Simulation summary

[r²SCAN+rVV10] tetragonal LaNaO2 (I41/amd), temperature: 300: r2SCAN BTE lattice thermal conductivity along c at 300 K = 4.69 W m-1 K-1
[r²SCAN] CsBaSb (P-43m): ρ = 4.29 g/cm^3, energy of cohesion = 2.68 eV atom⁻¹
[r²SCAN] Ti3GeN (Cmcm), spin-orbit: if heavy: r2SCAN resistivity of a square wire of width 8 nm at 300 K, including any spin-orbit correction = 23.0 μΩ cm
[r²SCAN+rVV10] RhH3 (Cmcm): heat of formation = 0.04 eV atom⁻¹
[r²SCAN] KNb6S8 (P-3): heat of formation = -1.36 eV atom⁻¹
[r²SCAN+rVV10] tetragonal Ga2Nb2V (P4/mbm): calculated electronic band gap = 0.00 eV
[r²SCAN] (11-20)-oriented trigonal BCPSi surface (P3m1): valence band maximum below the vacuum level = 5.50 eV
[HSE06] trigonal Ge2HN3 (P-3): calculated electronic band gap = 4.10 eV
[linear response in r²SCAN] orthorhombic CoGe2 (Cmce): dimensionless e-ph coupling constant = 0.23
[r²SCAN] monoclinic Ag2AuP6Sn5 (Cm): largest principal value of the r2SCAN BTE lattice thermal conductivity tensor at 300 K = 0.59 W m-1 K-1
[PBEsol] trigonal CaLa4O15Ti4 (P-3c1): ρ = 5.99 g/cm^3
[r²SCAN0] HgSi2O5 (P-1): ε(0) = 4.5
[r²SCANh] monoclinic F6Na2O16SiW4Zn4 (C2/m): volume per atom = 11.5 Å³ per atom
[AMSET without the carriers' screening of phonons (r²SCAN's bands fitted to HSE06's, with spin-orbit coupling)] monoclinic Cu2SiTe3 (Cc), temperature: 900, bands: hse06, carriers: holes, doping: 19: fraction of hole scattering due to polar phonons in the pure crystal at 900 K = 79 %, polar optical phonon scattering rate of holes in the pure crystal at 900 K = 23.7 per ps, AMSET electrical conductivity at 900 K for a hole concentration of 10¹⁹ cm⁻³ = 130 S/cm, AMSET thermopower at 900 K for 10¹⁹ cm⁻³ hole doping = 391 μV K⁻¹
[HSE06] Cd5Te4S (R3m), carriers: both: minimum vertical separation between the two lowest conduction bands near the CBM (HSE06, up to 5 eV) = 1.08 eV, hole mass m_h along the lowest-mass direction with the HSE06 hybrid functional = 0.24 m_e, HSE06 hole effective mass along the heaviest direction = 24.96 m_e, assured hole density-of-states effective mass (HSE06) = 0.50 m_e, valence band complexity factor N_v*K* from HSE06 = 1.7, assured hole Fermi surface complexity factor (HSE06) = 1.7
[r²SCAN] Li2Ca8O9 (P-3m1): compression modulus = 113 GPa
[r²SCAN] hexagonal Sc2SeSi2 (P-6m2), spin-orbit: if heavy: r2SCAN electron-phonon resistivity at 300 K in the lowest-resistivity direction, including any SOC correction = 14.16 μΩ cm, maximum-to-minimum directional resistivity ratio from r2SCAN with any spin-orbit coupling correction = 7.92, phonon contribution to the electrical resistivity at 77 K (Ziman formula) = 2.27 μΩ cm, r2SCAN phonon-limited temperature coefficient of resistivity α at 300 K with any correction for spin-orbit coupling = 0.399 % per K, Drude relaxation time at 300 K (r2SCAN, with any spin-orbit correction) = 17.3 fs, Drude plasma frequency from r2SCAN, SOC-corrected where applicable = 3.77 eV
[r²SCAN] (111)-oriented tetragonal Fe8NiPd3 surface (P4/mmm): surface formation energy = 2.15 J/m2
[r²SCAN] (100)-oriented orthorhombic CaLa3O14Rh4 surface (Pmna): WF = 4.56 eV
[r²SCAN] tetragonal MoO6Ta2 (P42/mnm): maximum local magnetic moment = 1.13 Bohr magnetons, magnetization = 0.00 T, energy of the lowest non-ferromagnetic order relative to the ferromagnetic state = -42 meV per magnetic atom
[r²SCAN] cubic C3Lu2Y2 (I213), temperature: 300: r2SCAN BTE lattice thermal conductivity along c at 300 K = 3.24 W m-1 K-1
[r²SCAN] NaCd14In (Amm2): ρ = 7.97 g/cm^3, energy relative to competing phases = 37 meV/atom, energy of cohesion = 1.16 eV atom⁻¹, density of states at the Fermi level = 0.28 per eV per atom
[Boltzmann equation in PET-MAD, on a structure that the potential relaxed and DFT didn't] orthorhombic Cu2NaO4V (Pmn21), temperature: 300: mean relative phonon linewidth at 300 K (BTE, machine-learning potential) = 13.56 %
[r²SCAN+U] (101)-oriented orthorhombic Nb5O12V4 surface (Pmn21): surface formation energy = 1.72 J/m2
[Meep, on r²SCAN] tetragonal AlGaRu (P4/nmm): wire-grid polarizer extinction ratio at 365 nm = 50.4 dB, WGP transmission T (λ = 365 nm) = 60 %
[r²SCAN+rVV10] SrZn2Sb2 (C2/m): total magnetic moment per atom = 0.00 μB/atom
[r²SCAN+rVV10] rock-salt SnTe (Fm-3m): ρ = 6.46 g/cm^3, energy relative to competing phases = -39 meV/atom, energy of cohesion = 3.27 eV atom⁻¹ [expt.: density 6.48 g/cm³, cohesive energy 568 kJ/mol (heats of formation)]
[r²SCAN+D4] trigonal SiTe (P-3m1): total magnetic moment per atom = 0.00 μB/atom
[an optimally tuned hybrid (PBE-based, with a spin-orbit correction)] ZnCN2 (I-4m2): calculated energy difference ΔE_g between the smallest direct and fundamental band gaps using the optimally tuned (OT) hybrid = 0.62 eV
[r²SCAN with the coupling to phonons] NdTh (R-3m): r2SCAN Sommerfeld coefficient = 12.99 mJ/(mol K²)
[PBEsol, with HSE06's band energies] wurtzite GaN, carriers: holes: acoustic-phonon contribution to the hole resistivity, to the nearest 5% = 40 %, density of states effective mass m*_d of holes from HSE06 bands = 2.07 m_e
[r²SCAN] (01-18)-oriented rhombohedral B4HfOSc2 surface (R-3m): surface formation energy = 2.29 J/m2